DFT-PBE predicts that PbRu2SnO6 in P4/mmm has a ΔE_f of -0.86 eV per atom.
DFT (r2SCAN) gives LaTaO4 in P2/c (-0.5% uniaxial strain along [001]) an electron effective mass of 1.60 m₀.
DFT-PBE predicts that TmCo2In7 in I4/mmm has a cell length a of 4.494 Å and a cell parameter along the c axis of 21.55 Å.
PET-OMat-S (machine-learned potential) gives ordered Mg0.25Cd0.75Te in Cm (Cm ordering, 46% unlike pairs) a ΔE_f of -0.57 eV per atom.
PBE+D3(BJ) predicts that ordered Hf0.5Zr0.5STe0.5Se0.5 in Pm (-3.6% isotropic strain within the (001) plane) has a strain energy E_s of 25.07 meV/atom and a mean in-plane stress σ_∥ (positive = tensile) of -4.685 GPa.
MACE-MPA-0 (machine-learned potential) predicts that B5GaP6 in Cm (+0.75% isotropic strain within the (001) plane) has a cell volume per atom of 13.0 Å^3/atom.
DFT (LDA) gives hafnium dioxide in Pca21 (remark: doubtful: it includes the strain energy of another functional's geometry) an energy difference ΔE with respect to the P42/nmc phase of -19.16 meV/atom.
PBE+U predicts that Cr2ZrO5 in Cmcm has a total magnetic moment per atom of 0.75 μ_B/atom.